rev-vdW-DF2//r2SCAN+rVV10 predicts that the reaction O-H* + Y(MeCp)3 → O-Y(MeCp)2* + MeCpH (Y(MeCp)3 = tris(methylcyclopentadienyl)yttrium) at a full inhibitor layer of (dimethylamino)trimethylsilane (bound by SiMe3(NMe2) + H* → SiC3H9* + C2H7N; 2.5 per nm²) on amorphous HfO2 with 6.7 OH per 100 Å² of surface (A = 1.19 nm² per cell) (remark: not checked against measurements; a surface atom is drawn up, over an unknown barrier; an unconfirmed saddle; one patch of a glass that a learned potential made) has a transition-state energy referenced to the reactants at infinite separation of 1.77 eV, an E_a from the adsorbed state of 2.52 eV and a shift of the transition-state energy by the inhibitor, inhibited less uninhibited surface, each at its best site of 2.59 eV.
transition-state theory on HSE06-D3(BJ)//r2SCAN+rVV10 gives the reaction Ru(tmm)(CO)3 → Ru(tmm)(CO)2* + CO (Ru(tmm)(CO)3 = tricarbonyl(trimethylenemethane)ruthenium) at a full inhibitor layer of (3-aminopropyl)triethoxysilane (bound by APTES + H* → SiC7H18NO2* + C2H6O; 0.7 per nm²) on model SiOCH: methylated a-SiO2, 2.8 Si-CH3 nm⁻², 1.4 OH nm⁻² (1.45 nm² periodic slab, gas held at 10 Pa) (remark: not checked against measurements; one patch of a glass that a learned potential made; the slab may have a lower form; with estimated vibrations) a log10 of the rate constant from the adsorbed state in s⁻¹ at 250 °C of -5.5.
r2SCAN+rVV10 predicts that MoO2Cl2 adsorbed on a full inhibitor layer of butanethiol (bound by BuSH → C4H9S* + ½ H2; 5.0 per nm²) on Mo(110), with half a layer of O in threefold hollows (2×1) (1.82 nm² cell) (remark: not checked against measurements) has a molecular ΔE_ads (negative for binding) of -0.73 eV.
transition-state theory on rev-vdW-DF2//r2SCAN+rVV10 gives the reaction SiC4H11* → C4H9* + SiH* + H* at a full inhibitor layer of butylsilane (bound by SiH3(nBu) → SiC4H11* + ½ H2; 6.1 per nm²) on Cu(111) (clean surface) (A = 1.48 nm² per cell) (remark: r2SCAN+rVV10 missed its lab check on layers' densities and losses; a higher saddle may lie on the way; a surface atom is also pulled from its site; other bonds change too; the product can fall back, so it assumes a further step that takes 1 s; the products may lie far above their lowest places; with estimated vibrations) a log10(net TOF / s⁻¹) at 150 °C, without competing reactions of -17.3, a log10(net TOF / s⁻¹) at 250 °C, without competing reactions of -14.1, a log10(net TOF / s⁻¹) at 350 °C, without competing reactions of -11.9 and a log10(net TOF / s⁻¹) at 450 °C, without competing reactions of -10.4.